We ran r2SCAN+U on trigonal manganese rhodium sulfide Mn$_2$Rh$_2$S$_5$ in P3m1 and found that its crystal density is 4.86 g/cm³ and its decomposition energy (negative if stable) is 32 meV atom⁻¹.
As measured, SiO2 (phase not stated) has a formation enthalpy of -910.7 kJ/mol (298 K). When SiO2 in I-43m is calculated with r2SCAN meta-GGA, the E$_f$ is -3.01 eV atom⁻¹.
When orthorhombic rubidium vanadium fluoride RbV$_2$F$_6$ in Imma is calculated with r2SCAN meta-GGA, the crystal density is 3.56 g/cm³, the decomposition energy (negative if stable) is -19 meV atom⁻¹, the atomisation energy per atom is 4.92 eV atom⁻¹ and the total density of states (TDOS) at E$_F$ is 0.21 per eV per atom.
We ran r2SCAN+rVV10 on trigonal Fe-Co-Rh compound Fe$_3$Co$_2$Rh in P$\bar{3}$m1 and found that its crystal density is 8.92 g/cm³, its decomposition energy (negative if stable) is 26 meV atom⁻¹, its atomisation energy per atom is 5.29 eV atom⁻¹ and its total density of states (TDOS) at E$_F$ is 0.52 per eV per atom.